Computed values

Crystal, System, Method, Remark, Result
clean Cu(111), "HfCl4 adsorbed on a full inhibitor layer of hexafluoroacetylacetone (enol) (bound by Hhfac → C5HO2F6* + ½ H2; 2.7 per nm²), lateral cell area: 1.48 nm²", transition-state theory on optB88-vdW//r2SCAN+rVV10, not checked against measurements; with estimated vibrations, log10(k_des/s⁻¹) for molecular desorption at 150 °C 11.7; log10(k_des/s⁻¹) for molecular desorption at 250 °C 12.6
amorphous HfO2 film surface with an areal OH density of 6.7/nm², "(cyclopentadienyl)tris(dimethylamido)hafnium adsorbed on a full inhibitor layer of acetylacetone (enol) (bound by Hacac + OH* → C5H7O2* + H2O; 3.3 per nm²), lateral cell area: 1.19 nm²", transition-state theory on ωB97M-V//r2SCAN+rVV10, not checked against measurements; one patch of a glass that a learned potential made; with estimated vibrations, log10(k_des/s⁻¹) for molecular desorption at 150 °C 9.9; log10(k_des/s⁻¹) for molecular desorption at 250 °C 11.7; log10(k_des/s⁻¹) for molecular desorption at 350 °C 12.9
amorphous SiO2 film surface with an areal OH density of 4.1/nm², "MoO2Cl2 adsorbed on a full inhibitor layer of pinacolborane (bound by HBpin + H* → BC6H12O2* + H2; 2.8 per nm²), less one molecule per cell,, lateral cell area: 1.45 nm²", transition-state theory on rev-vdW-DF2//r2SCAN+rVV10, not checked against measurements; one patch of a glass that a learned potential made; the slab has a lower form; with estimated vibrations, log10(k_des/s⁻¹) for molecular desorption at 250 °C 12.9
amorphous Si3N4 with 4.3 NH2 and 4.3 NH per nm², "MoO2Cl2 adsorbed on a full inhibitor layer of methanesulfonic acid (bound by MeSO3H + NH2* → CH3SO3* + NH3; 3.4 per nm²), 1.16 nm² cell", transition-state theory on rev-vdW-DF2//r2SCAN+rVV10, not checked against measurements; one patch of a glass that a learned potential made; the slab has a lower form; with estimated vibrations, log10(k_des/s⁻¹) for molecular desorption at 250 °C 12.1
"hydroxylated monoclinic ZrO2(-111), with 4.5 bridging OH per nm²", "Mo(CO)6 adsorbed, 1.33 nm² cell", transition-state theory on rev-vdW-DF2//r2SCAN+rVV10, not checked against measurements, log10(k_des/s⁻¹) for molecular desorption at 150 °C 12.3
bare C54-TiSi2(001), "HfCl4 adsorbed on a full inhibitor layer of butanethiol (bound by BuSH → C4H9S* + H*; 5.1 per nm²), less one molecule per cell,, 1.57 nm² cell", transition-state theory on rev-vdW-DF2//r2SCAN+rVV10, not checked against measurements; it binds more strongly between the inhibitors; rates may be too high at low temperature; the slab has a lower form; with estimated vibrations, log10(k_des/s⁻¹) for molecular desorption at 150 °C 12.7
clean Mo(110), "H2 adsorbed on a full inhibitor layer of methanethiol (bound by MeSH → CH3S* + ½ H2; 7.8 per nm²), lateral cell area: 1.54 nm²", transition-state theory on rev-vdW-DF2//r2SCAN+rVV10, r2SCAN+rVV10 missed its lab check on layers' densities and losses, log10(k_des/s⁻¹) for molecular desorption at 150 °C 12.0; log10(k_des/s⁻¹) for molecular desorption at 250 °C 11.9; log10(k_des/s⁻¹) for molecular desorption at 350 °C 11.8; log10(k_des/s⁻¹) for molecular desorption at 450 °C 11.8
clean W(110), "tetrakis(dimethylamido)hafnium adsorbed on a full inhibitor layer of methanesulfonic acid (bound by MeSO3H → CH3SO3* + ½ H2; 6.1 per nm²), less one molecule per cell,, lateral cell area: 1.48 nm²", transition-state theory on rev-vdW-DF2//r2SCAN+rVV10, not checked against measurements; its electronic state is in doubt; with estimated vibrations, log10(k_des/s⁻¹) for molecular desorption at 150 °C 12.6
amorphous Al2O3 with 7.2 OH per nm², "H2 adsorbed on a full inhibitor layer of HCOOH (bound by HCOOH + OH* → CHO2* + H2O; 4.5 per nm²), 1.11 nm² cell", transition-state theory on rev-vdW-DF2//r2SCAN+rVV10, r2SCAN+rVV10 missed its lab check on layers' densities and losses; one patch of a glass that a learned potential made; the slab has a lower form, log10(k_des/s⁻¹) for molecular desorption at 150 °C 12.9; log10(k_des/s⁻¹) for molecular desorption at 250 °C 12.9; log10(k_des/s⁻¹) for molecular desorption at 350 °C 12.9; log10(k_des/s⁻¹) for molecular desorption at 450 °C 12.9
clean Ru(0001), "(2,4-dimethylpentadienyl)(ethylcyclopentadienyl)ruthenium adsorbed on a full inhibitor layer of butanethiol (bound by BuSH → C4H9S* + ½ H2; 5.7 per nm²), less one molecule per cell,, lateral cell area: 1.57 nm²", transition-state theory on optB88-vdW//r2SCAN+rVV10, not checked against measurements; with estimated vibrations, log10(k_des/s⁻¹) for molecular desorption at 150 °C 10.4; log10(k_des/s⁻¹) for molecular desorption at 250 °C 12.1
clean Pt(111), "MoO2Cl2 adsorbed on a full inhibitor layer of (dimethylamino)trimethylsilane (bound by SiMe3(NMe2) → SiC5H14N* + ½ H2; 1.8 per nm²), lateral cell area: 1.67 nm²", transition-state theory on rev-vdW-DF2//r2SCAN+rVV10, not checked against measurements; with estimated vibrations, log10(k_des/s⁻¹) for molecular desorption at 250 °C 12.7
H/Ge(100)-(2×1) at one H per dimer atom, "GeH4 adsorbed, lateral cell area: 1.28 nm²", transition-state theory on HSE06-D3(BJ)//r2SCAN+rVV10, not checked against measurements, log10(k_des/s⁻¹) for molecular desorption at 150 °C 11.5; log10(k_des/s⁻¹) for molecular desorption at 250 °C 12.0; log10(k_des/s⁻¹) for molecular desorption at 350 °C 12.3; log10(k_des/s⁻¹) for molecular desorption at 450 °C 12.5